Task: estimate the DFT (PBE) result for In2Ga3As2N3 [C2] (remark: doubtful: it includes the strain energy of another functional's geometry).
Answer: formation energy referenced to the C2 phases of In2Ga3As5 and In2Ga3N5 133.8 meV atom⁻¹

Task: estimate the r²SCAN+rVV10 result for Ti2Ta2NbVC6 [Amm2] (remark: doubtful: it includes the strain energy of another functional's geometry).
Answer: heat of formation -0.82 eV atom⁻¹

Task: estimate the DFT (PBEsol) result for a neutral Ge vacancy (next to 3 Pd and 6 Ti) in TiPdGe [P31m] (27-atom cell, from the pure elements) (remark: doubtful: it includes the strain energy of another functional's geometry).
Answer: energy of formation 3.41 eV

Q: What does PBE+D3(BJ) give for Al2SeS [R3m]?
A: The a-axis lattice constant is 3.637 Å, the lattice constant c is 23.98 Å, the mass density is 2.991 g/cm3, the mean distance to the closest neighbouring atom is 2.382 Å and the average layer-to-layer distance is 7.995 Å.

Task: estimate the DFT (PBE) result for In2Ga2SbP3 [R3m].
Answer: mass density 4.684 g/cm3, mean distance to the closest neighbouring atom 2.509 Å, a-axis lattice constant 4.159 Å, lattice constant c 41.46 Å, average distance from P to its 4 nearest neighbors 2.517 Å and average distance from Sb to its 4 nearest neighbors 2.728 Å

Q: What does optB86b-vdW give for the (100) face of zircon-type YVO4 (3.6 Å film) (remark: doubtful: it includes the strain energy of another functional's geometry)?
A: The surface formation energy is 0.81 J/m2.

Q: What does DFT-LDA give for Ag substituting for Li in Li3NbS4 [P-43m] (1 in 12)?
A: The calculated largest spacing between adjacent energy levels near the Fermi level is 2.398 eV and the calculated HOMO-LUMO gap is 2.398 eV.

Q: What does DFT (PBE) give for IrNi2Cu [Pmmm]?
A: The near-Fermi-level density of states (DOS, window half-width ≈ 0.2 eV) is 1.390 states/eV per atom and the ⟨vF⟩ is 2.074 10⁵ m/s.

Q: What does LAK give for Hf2ZrSnO8 [Immm]?
A: The directionally averaged hole effective mass (harmonic mean) is 1.855 m_0.

Task: estimate the DFT (PBEsol) result for the (100) face of Ag2PdSn [Pmn2_1] (9.4 Å film) (remark: doubtful).
Answer: near-Fermi-level density of states (DOS, window half-width ≈ 0.2 eV) 0.406 states/eV per atom

Q: What does DFT (PBEsol) give for ZrWC2 [P-6m2]?
A: The a-axis lattice constant is 3.038 Å, the lattice constant c is 5.783 Å, the mass density is 10.74 g/cm3, the mean distance to the closest neighbouring atom is 2.233 Å and the closest atom–atom distance is 2.191 Å.

Q: What does r2SCAN meta-GGA give for the (100) face of TiWO5 [Pmn2_1] (5.7 Å film)?
A: The VBM depth below vacuum is 7.25 eV.

Q: What does DFT (PBEsol) give for the (100) face of TiSiO4 [Cmmm] (12.5 Å film)?
A: The VBM depth below vacuum is 7.60 eV.

Q: What does DFT (PBE) give for a neutral Ni-on-Se antisite defect in ullmannite-type NiSbSe (24-atom cell)?
A: The near-Fermi-level density of states (DOS, window half-width ≈ 0.4 eV) is 0.536 states/eV per atom.

Task: estimate the DFT (PBEsol) result for a neutral S-on-Se antisite defect (site 2 of 3) in Cd6SSe5 [R3] (24-atom cell, from the pure elements).
Answer: energy of formation -0.11 eV

Q: What does DFT (PBEsol) give for the (110) face of Ti3Nb2N5 [I4/mmm] (6.4 Å film)?
A: The mean distance to the closest neighbouring atom is 2.056 Å, the slab thickness d between the centres of the outermost atoms is 4.585 Å and the closest atom–atom distance is 1.974 Å.

Task: estimate the r²SCAN+D3(BJ) result for the (010) face of InAl2As2Sb [Imm2] (8.5 Å film) (remark: doubtful: it includes the strain energy of another functional's geometry).
Answer: surface formation energy 0.79 J/m2

Q: What does r2SCAN meta-GGA give for Mo3WPt6Au6 [I4mm] (remark: doubtful: it includes the strain energy of another functional's geometry)?
A: The formation energy referenced to the P4mm phases of Mo2Pt3Au3 and W2Pt3Au3 is -80.13 meV atom⁻¹.

Q: What does r²SCAN+rVV10 give for the (110) face of IrNiGeSi [Pmm2] (9.1 Å film) (remark: doubtful: it includes the strain energy of another functional's geometry)?
A: The surface formation energy is 1.30 J/m2.

Q: What does SCAN give for the (11-20) surface of LiInAsCl [R3m] (8.4 Å film)?
A: The electron affinity χ is 3.51 eV.

Task: estimate the DFT-LDA result for WMo2 [P-3m1].
Answer: near-Fermi-level density of states (DOS, window half-width ≈ 0.2 eV) 0.560 states/eV per atom and ⟨vF⟩ 7.752 10⁵ m/s

Task: estimate the DFT (PBE) result for a neutral Cl vacancy in Cs4PCl [Pmc21] (24-atom cell).
Answer: total spin moment per cell 0.978 Bohr magnetons and largest local spin magnetic moment μ_spin 0.022 Bohr magnetons

Q: What does DFT (PBE) give for a P-for-Ge substitution in 2H-SiGe (1 in 24) (remark: doubtful: it includes the strain energy of another functional's geometry)?
A: The energy of substitution is 0.35 eV.

Q: What does r2SCAN meta-GGA give for As substituting for Si in Pd2Ni2SiGe3 [Pm] (1 in 4)?
A: The a-axis lattice constant is 5.477 Å, the cell parameter along the b axis is 3.522 Å, the lattice constant c is 6.036 Å, the mean dopant–neighbour distance over the 8 closest atoms is 2.583 Å and the volumetric strain based on volume per atom is 0.928 %.

Task: estimate the DFT (PBEsol) result for the (110) face of SrPdPtAs2 [P4/nmm] (4.4 Å film).
Answer: calculated band-gap energy 0.00 eV

Q: What does DFT (PBEsol) give for SiSSe [P1]?
A: The average volume per atom is 23.6 Å3/atom.

In the lab, GaN (P63mc) shows an electron affinity of 4.1 eV (n-type).
Q: What does DFT (PBEsol) give for the (110) face of zinc blende GaN [F-43m] (11.1 Å film)?
A: The electron affinity χ is 4.26 eV.

Task: estimate the rev-vdW-DF2 result for a 2D sheet of 1T-TiSe2 (2 layers).
Answer: vacuum work function 5.58 eV

Q: What does DFT-LDA give for Hf2CN [P4/mmm]?
A: The average volume per atom is 11.6 Å3/atom.

When MgO (rock-salt, Fm-3m) is measured, the ionisation energy is 6.7 eV ((100) face).
Task: estimate the r²SCAN+D4 result for the (100) surface of MgO [P42/mnm] (8.3 Å film).
Answer: VBM depth below vacuum 5.76 eV

Q: What does DFT (PBE) give for the (11-20) face of InGaPSb [R3m] (8.6 Å film)?
A: The surface formation energy is 0.23 J/m2.

Task: estimate the PET-OMat-S (machine-learned potential) result for the (010) face of TiIrSi2 [P2_1/m] (8.0 Å film).
Answer: surface formation energy 1.31 J/m2